Simulation summary

An O atom (bonded to 1 In and 2 Ga; 2.86 Å from the defect) at interstitial H (charge +1; as a hydroxyl; nearest metals Ga at 2.4 Å, Ga at 2.5 Å, In at 2.7 Å, Ga at 2.8 Å and In at 3.5 Å) in low-density amorphous InGaZnO4 (5.53 g/cm³) was studied in HSE06 on r2SCAN geometries (remark: such values missed their lab check; a learned potential made the glass), where its quadrupole coupling C_Q of ¹⁷O equals 5.66 MHz.